Simulation summary

compound; symmetry; method; result
Sc₄InSnN₂; P6̄m2; r2SCAN; "minimum scandium–nitrogen bond distance d_min 2.23 Å; minimum scandium–tin bond distance d_min 3.08 Å; minimum scandium–indium bond distance d_min 3.13 Å"
TiFePtAl; F4̄3m; r2SCAN; "minimum iron–aluminum bond distance d_min 2.62 Å; minimum titanium–platinum bond distance d_min 2.62 Å"
Ba₂Pt₂Au; C2/c; r2SCAN; "first-neighbor distance r(Pt–Pt) 2.75 Å; minimum platinum–gold bond distance d_min 2.81 Å; minimum barium–platinum bond distance d_min 3.14 Å"
La₂Rh₄GaGe₃; P4̄m2; r2SCAN; "minimum rhodium–germanium bond distance d_min 2.47 Å; minimum rhodium–gallium bond distance d_min 2.51 Å; minimum lanthanum–rhodium bond distance d_min 3.25 Å"
Pd6Ag5S; Immm; r2SCAN; "minimum palladium–sulfur bond distance d_min 2.40 Å; minimum palladium–silver bond distance d_min 2.71 Å"
Rb₃TlTe₂O₈; P3̄m1; r2SCAN; "minimum tellurium–oxygen bond distance d_min 1.81 Å; minimum rubidium–oxygen bond distance d_min 2.65 Å; minimum thallium–oxygen bond distance d_min 2.69 Å"
Y₂CoNiSn₄; Pm; r2SCAN; "minimum nickel–tin bond distance d_min 2.45 Å; minimum cobalt–tin bond distance d_min 2.47 Å; minimum yttrium–tin bond distance d_min 3.15 Å"
BaZnF4; I41/a; r2SCAN; "minimum zinc–fluorine bond distance d_min 1.91 Å; minimum barium–fluorine bond distance d_min 2.66 Å"
Sc₃CoGa₃Ge₂; P6̄2m; r2SCAN; "minimum cobalt–gallium bond distance d_min 2.51 Å; minimum gallium–germanium bond distance d_min 2.60 Å; minimum scandium–cobalt bond distance d_min 2.64 Å"
L10 CoPt; -; r2SCAN; minimum cobalt–platinum bond distance d_min 2.66 Å
ordered SrGa₀.₅Al₃.₅; P4̄m2; r2SCAN; "first-neighbor distance r(Al–Al) 2.62 Å; minimum gallium–aluminum bond distance d_min 2.66 Å; minimum strontium–aluminum bond distance d_min 3.41 Å"
BeGeAsP; I2₁2₁2₁; r2SCAN; "minimum beryllium–phosphorus bond distance d_min 2.19 Å; minimum beryllium–arsenic bond distance d_min 2.25 Å; minimum germanium–phosphorus bond distance d_min 2.35 Å"
Rb₂NpO₂F₄; C2/m; r2SCAN+U; "minimum neptunium–oxygen bond distance d_min 1.79 Å; minimum neptunium–fluorine bond distance d_min 2.19 Å; minimum rubidium–fluorine bond distance d_min 2.88 Å"
Mg₃PtGa₃Ge₂; P6̄2m; r2SCAN; "minimum gallium–germanium bond distance d_min 2.59 Å; minimum platinum–gallium bond distance d_min 2.61 Å; minimum magnesium–platinum bond distance d_min 2.70 Å"
Pd₄Cu₃In₂; C2/m; r2SCAN; "first-neighbor distance r(Cu–Cu) 2.50 Å; minimum copper–indium bond distance d_min 2.69 Å; minimum palladium–copper bond distance d_min 2.69 Å"
Sc₃Au₄Ge₂Si₂; Immm; r2SCAN; "minimum gold–germanium bond distance d_min 2.51 Å; minimum gold–silicon bond distance d_min 2.56 Å; minimum scandium–germanium bond distance d_min 2.97 Å"